Y2PS in R-3m was studied in DFT-r2SCAN, where its λ_e-ph equals 0.29, its Σλ_ν/λ for the three lowest phonon branches (ν = 1–3) equals 21 %, its superconducting transition temperature equals 0.00 K, its superconducting critical temperature T_c (anisotropic calculation) equals 0.00 K, its γ (with electron-phonon mass enhancement) equals 3.8 mJ/(K² mol of formula units) and its DOS at E_F summed over both spin channels equals 0.31 per eV per atom.
Within DFT-r2SCAN, Sr₄GaSi₃ in Pmm2 is found to have a λ_e-ph of 0.19, a Σλ_ν/λ for the three lowest phonon branches (ν = 1–3) of 26 %, a superconducting transition temperature of 0.00 K, a superconducting critical temperature T_c (anisotropic calculation) of 0.00 K, a γ (with electron-phonon mass enhancement) of 5.4 mJ/(K² mol of formula units) and a DOS at E_F summed over both spin channels of 0.24 per eV per atom.
HfZr3C4 in Pm-3m was studied in PBEsol with spin–orbit coupling, where its λ_e-ph equals 0.16, its Σλ_ν/λ for the three lowest phonon branches (ν = 1–3) equals 10 %, its superconducting transition temperature equals 0.00 K, its superconducting critical temperature T_c (anisotropic calculation) equals 0.00 K, its γ (with electron-phonon mass enhancement) equals 2.8 mJ/(K² mol of formula units) and its DOS at E_F summed over both spin channels equals 0.13 per eV per atom.
Fe₃Pt₂ in P4/mmm was studied in DFT-PBEsol, where its electron-phonon coupling strength in the minority spin channel equals 0.53 and its minority-spin transport electron-phonon coupling constant equals 0.60.
Within DFT-r2SCAN, Pd₃Se₂ in R32 is found to have a λ_e-ph of 0.25, a Σλ_ν/λ for the three lowest phonon branches (ν = 1–3) of 28 %, a superconducting transition temperature of 0.00 K, a superconducting critical temperature T_c (anisotropic calculation) of 0.00 K, a γ (with electron-phonon mass enhancement) of 5.4 mJ/(K² mol of formula units) and a DOS at E_F summed over both spin channels of 0.37 per eV per atom.
YPd₂Al in P6₃/mmc was studied in DFT-r2SCAN, where its λ_e-ph equals 0.38, its Σλ_ν/λ for the three lowest phonon branches (ν = 1–3) equals 23 %, its superconducting transition temperature equals 0.18 K, its superconducting critical temperature T_c (anisotropic calculation) equals 0.22 K, its McMillan superconducting critical temperature equals 0.21 K and its superconducting transition temperature from the Allen–Dynes formula equals 0.22 K.
Within DFT-r2SCAN, PrRh₃B₂ in P6/mmm is found to have a λ_e-ph of 0.83, a Σλ_ν/λ for the three lowest phonon branches (ν = 1–3) of 42 %, a SC transition temperature with 4f magnetism ignored of 6.5 K, a T_c (anisotropic gap, no 4f moments) of 8.0 K, a critical temperature T_c from McMillan's formula with 4f magnetism ignored of 7.1 K and a T_c (Allen-Dynes, no 4f moments) of 7.4 K.
Within PBEsol with spin–orbit coupling, Li₂CdSn in Fm3̄m is found to have a λ_e-ph of 0.68, a Σλ_ν/λ for the three lowest phonon branches (ν = 1–3) of 64 %, a superconducting transition temperature of 1.9 K, a superconducting critical temperature T_c (anisotropic calculation) of 2.0 K, a McMillan superconducting critical temperature of 2.2 K and a superconducting transition temperature from the Allen–Dynes formula of 2.3 K.
Within DFT-r2SCAN, SrPtSi3 in I4mm is found to have a λ_e-ph of 0.51, a Σλ_ν/λ for the three lowest phonon branches (ν = 1–3) of 21 %, a superconducting transition temperature of 1.7 K, a superconducting critical temperature T_c (anisotropic calculation) of 1.8 K, a McMillan superconducting critical temperature of 2.0 K and a superconducting transition temperature from the Allen–Dynes formula of 2.0 K.
Cu₇Ag in P4/mmm was studied in DFT-r2SCAN, where its λ_e-ph equals 0.14, its Σλ_ν/λ for the three lowest phonon branches (ν = 1–3) equals 19 %, its superconducting transition temperature equals 0.00 K, its superconducting critical temperature T_c (anisotropic calculation) equals 0.00 K, its γ (with electron-phonon mass enhancement) equals 6.1 mJ/(K² mol of formula units) and its DOS at E_F summed over both spin channels equals 0.28 per eV per atom.
Within PBEsol with spin–orbit coupling, Sc₃NiPt₂In₃ in P6̄2m is found to have a λ_e-ph of 0.49, a Σλ_ν/λ for the three lowest phonon branches (ν = 1–3) of 32 %, a superconducting transition temperature of 0.72 K, a superconducting critical temperature T_c (anisotropic calculation) of 0.87 K, a McMillan superconducting critical temperature of 0.89 K and a superconducting transition temperature from the Allen–Dynes formula of 0.91 K.
CaNi₂P₂ in I4/mmm was studied in DFT-r2SCAN, where its λ_e-ph equals 0.28, its Σλ_ν/λ for the three lowest phonon branches (ν = 1–3) equals 40 %, its superconducting transition temperature equals 0.00 K, its superconducting critical temperature T_c (anisotropic calculation) equals 0.00 K, its γ (with electron-phonon mass enhancement) equals 6.1 mJ/(K² mol of formula units) and its DOS at E_F summed over both spin channels equals 0.40 per eV per atom.